crystal; space group; case; method; remark; WF [eV]
CaCu9Cd2; -; (100) film, about 8 Å thick; DFT-LDA; -; 4.48
CaAuBi2; P4/nmm; (100) surface, 11.7 Å film; r²SCAN+SOC; -; 3.86
GeSi₃C(112̄0) slab; R3̄m; 7.2 Å thick film; HISS; -; 4.99
V₃Mn₂Co(110) slab; P4/mmm; 4.0 Å thick film; optPBE-vdW; -; 4.76
Mg4Rh3Cu; I4/mmm; (100) surface, 8.7 Å film; hybrid DFT (HSE06); -; 4.05
TiFe₂Rh; -; (110) surface slab, thickness ≈ 8 Å, Os substituted for the outermost Fe; DFT (r2SCAN); -; 4.49
V₃Rh₇; -; (100) surface slab, film thickness ~13 Å, {110}-oriented with respect to the parent cubic axes, Co in place of the outermost Rh; DFT (r2SCAN); doubtful; 4.02
BaPt2Sb2; C2/m; (110) surface, 9.5 Å film; hybrid DFT (HSE06); -; 3.84
NbMoCr₂C₂(110) slab; P4mm; 6.5 Å thick film; TM; -; 4.43
Sc₅Bi₄Se(001) slab; I4/mmm; 14.6 Å thick film; r²SCAN+SOC; -; 3.88
ZrCoSi(010) slab; P2₁/m; 7.5 Å thick film; DFT (PBEsol); -; 4.26
Ag₅SnSe₆(010) slab; C2/m; 17.3 Å thick film; DFT (PBEsol); -; 4.93
Au₃SbBi₂; -; (100) surface slab, film thickness ca. 14 Å, Miller–Bravais indices {11-20} in the hexagonal parent, Sn substitution at the outermost Bi positions; DFT (PBEsol); -; 4.30
Co₃Pt₅(110) slab; P4/mmm; 9.5 Å thick film; DFT (r2SCAN); -; 5.18
LaAg₂Al₂(100) slab; P4/nmm; 11.0 Å thick film; HSEsol; -; 3.80
Nb3MoCN2; Immm; (100) surface, 4.4 Å film; HISS; doubtful; 3.10
ScPdIn₂(001) slab; Cmcm; 3.6 Å thick film; DFT (r2SCAN); -; 3.91
Zr₂Ti₂CrN₅(110) slab; I4mm; 8.7 Å thick film; DFT (r2SCAN); not the ground state; 2.51
SrAu₅Ga(100) slab; I4̄m2; 3.6 Å thick film; hybrid DFT (HSE06); -; 4.86
Y₃Sb₂Te(101̄0) slab; P3̄m1; 11.2 Å thick film; DFT (r2SCAN); -; 3.89
Ti₂PtAgAl₂(112̄0) slab; P6̄m2; 6.6 Å thick film; r²SCAN+SOC; -; 4.72
BaCa2Zn2Ga2; R-3m; (11-20) surface, 4.5 Å film; DFT (PBEsol); -; 2.88
Sc₂NiAs; -; (010) surface slab, about 9 Å thick, orientation given in the ordered crystal's axes, with gold in place of the outermost nickel; DFT (PBEsol); -; 4.10
Pd₂Ni(001) slab; Immm; 12.2 Å thick film; r²SCAN+rVV10; -; 4.56
Y₄CoAg(110) slab; C2/c; 13.5 Å thick film; rMS-RPBEl; -; 2.99
Pt₇Ni₂; -; (112̄0) surface slab, ~7 Å slab cut parallel to the {211} planes of the cubic parent structure; HSEsol; doubtful; 5.48
LaCoNiP₂(100) slab; I4̄m2; 7.6 Å thick film; BEEF-vdW; -; 4.05
TmH3; P63/mmc; (0001) surface, 12.8 Å film; DFT (r2SCAN); doubtful: the cell isn't fully relaxed; 5.18
BaMgAuGa2; Imm2; (010) surface, 11.4 Å film; optB88-vdW; -; 3.61
Ni₂CuAl₄(112̄0) slab; R3̄m; 6.1 Å thick film; DFT (r2SCAN); -; 4.73
Mn4GaC2As; P-6m2; (11-20) surface, 4.4 Å film; DFT-LDA; -; 4.65
CaIr₂RhAl₄(101̄0) slab; R3̄m; 3.6 Å thick film; DFT (r2SCAN); -; 3.93